According to r2SCAN+U, Fe₂W₂O₉ in Cmc2₁, No. 36 has a bulk modulus B_0 of 26 GPa. At the r2SCAN level, Ta3W in Immm shows a bulk modulus B_0 of 226 GPa. According to r2SCAN+U, CoMnF6 in P-1 has a bulk modulus B_0 of 37 GPa. According to r2SCAN+rVV10, Sc₂Ge₂TeF₁₃ in P1̄, No. 2 has a bulk modulus B_0 of 35 GPa. At the r2SCAN level, MnAl₉Si₂ in P3̄m1, No. 164 shows a bulk modulus B_0 of 96 GPa. According to r2SCAN, Mn₆Fe in C2/m, No. 12 has a bulk modulus B_0 of 82 GPa. According to r2SCAN+U, MnO in P6₃/mmc, No. 194 has a bulk modulus B_0 of 159 GPa. In experiments on MnO (rock salt, Fm-3m), the bulk modulus is 147.27 GPa (296 K, adiabatic, pulse ultrasonics). According to r2SCAN, Y3Fe4Rh2Ge2Si4 in I4/mmm has a bulk modulus B_0 of 131 GPa. According to r2SCAN, SiBI7 in R3 has a bulk modulus B_0 of 3 GPa. According to r2SCAN, LaZn₂ in Imma, No. 74 has a bulk modulus B_0 of 50 GPa. At the r2SCAN level, TiV₃Co₂AlB₁₂ in Imm2, No. 44 shows a bulk modulus B_0 of 279 GPa. At the r2SCAN level, Cr₂FeP₃ in P2₁/c, No. 14 shows a bulk modulus B_0 of 146 GPa.